Calculated properties

r2SCAN+rVV10 gives the reaction C3H4F3S* → C3H4F3* + S* at a full inhibitor layer of CF3C2H4SH (bound by CF3C2H4SH → C3H4SF3* + ½ H2; 6.1 per nm²) on clean (110) surface of tungsten (in-plane cell area 1.48 nm²) (remark: the top and products are at different molecules of the layer) a Bader charge of the reacting W atom at the transition state of 0.24 e, a Bader charge of the reacting C atom at the transition state of -0.18 e and a Bader charge of the reacting S atom at the transition state of -0.82 e.